Calculated properties

Calculations on Mn$_{4}$FeNiB$_{4}$ (#12) with DFT-PBE yield a magnetic moment of 0.77 μB per atom. With r²SCAN+rVV10, we obtain for MoCo2 (Fd-3m) (+2.4% biaxial strain in the (001) plane) a magnetic moment of 1.31 μB per atom. With DFT-PBEsol, we obtain for MnCoNi$_{6}$ (#123) a magnetic moment of 1.10 μB per atom. Calculations on TiNiAl (#38) (+2% uniaxial deformation along [010]) with DFT (LDA) yield a magnetic moment of 0.11 μB per atom. Calculations on TiCoPt$_{2}$Al$_{2}$ (#38) with DFT (r2SCAN) yield a magnetic moment of 0.17 μB per atom. With DFT (LDA), we obtain for Ba$_{2}$InReO$_{6}$ (#225) a magnetic moment of 0.20 μB per atom. With DFT (r2SCAN), we obtain for FeNiSn$_{2}$ (#191) (at 12 GPa) a magnetic moment of 0.51 μB per atom. Calculations on CdMnO$_{2}$ (#166) with LAK (remark: not the ground state) yield a magnetic moment of 1.25 μB per atom. Calculations on CoSe (#194) (in the unit cell of TiSe) with DFT-PBE yield a magnetic moment of 0.52 μB per atom. Calculations on Cs$_{2}$CuMn$_{3}$F$_{12}$ (#166) with PBE+U yield a magnetic moment of 0.67 μB per atom. With PBE+U, we obtain for Rb$_{2}$CaNiF$_{6}$ (#166) a magnetic moment of 0.20 μB per atom. With DFT-PBEsol, we obtain for Mn$_{3}$Al (#139) a magnetic moment of 0.36 μB per atom. Calculations on CsCl-type MnHg (#221) (+1.5% isotropic strain within the (111) plane) with DFT-PBE yield a magnetic moment of 0.00 μB per atom. Calculations on MnFe2Pt (Pmm2) (-1.5% uniaxial strain along [010]) with DFT (LDA) yield a magnetic moment of 2.21 μB per atom. When Co (Fm-3m) is measured, the saturation moment per atom is 1.7 μB (close-packed cubic). With SCAN, we obtain for fcc Co a magnetic moment of 1.81 μB per atom. With SCAN, we obtain for Au$_{2}$MnSnS$_{4}$ (#121) a magnetic moment of 0.61 μB per atom. Calculations on TiVO$_{4}$ (#65) (-2.4% isotropic strain within the (100) plane) with DFT-PBE yield a magnetic moment of 0.17 μB per atom. Calculations on Fe$_{4}$Ta$_{2}$O$_{9}$ (#165) (+0.75% isotropic strain within the (0001) plane) with DFT-PBE yield a magnetic moment of 1.07 μB per atom. With DFT-PBEsol, we obtain for RuIrCo (#44) a magnetic moment of 0.27 μB per atom. Calculations on MnCoTi$_{2}$O$_{6}$ (#146) with DFT-PBEsol yield a magnetic moment of 0.20 μB per atom. With RPBE, we obtain for MgMnF$_{4}$ (#65) (+3% strain along [010], no Poisson relaxation) a magnetic moment of 0.83 μB per atom. Calculations on V$_{2}$InO$_{4}$ (#227) with DFT-PBEsol (remark: not the ground state) yield a magnetic moment of 0.65 μB per atom. With DFT (r2SCAN), we obtain for VBi$_{4}$Al$_{7}$O$_{18}$ (#3) a magnetic moment of 0.07 μB per atom. With optB86b-vdW, we obtain for LiVSe2 (R-3m) a magnetic moment of 0.50 μB per atom.